When the SnGe3Se3Te(010) surface (Cm) (4.1 Å film) is calculated with HSE06, the theoretical VBM–CBM gap is 1.5 eV. We ran r2SCAN on CuV2O6 (P-1) and found that its theoretical VBM–CBM gap is 1.3 eV. When the (11-20) surface of IrCo (P-6m2) (5.3 Å film) is calculated with HSE06, the theoretical VBM–CBM gap is 0.0 eV. We ran PBEsol on the ZnCu4Ni4(001) surface (I4/mmm) (5.3 Å film) and found that its theoretical VBM–CBM gap is 0.0 eV. We ran HSEsol on YFBr2 (Immm) and found that its theoretical VBM–CBM gap is 4.8 eV. When the TlMgCsTe2(010) surface (C2/m) (9.4 Å film) is calculated with optPBE-vdW, the theoretical VBM–CBM gap is 1.8 eV. When Ca2RhAl (R3m) is calculated with MVS, the theoretical VBM–CBM gap is 0.0 eV. When Mg2Cu4SiGeS6Se2 (Cm) is calculated with HSE06, the theoretical VBM–CBM gap is 2.1 eV.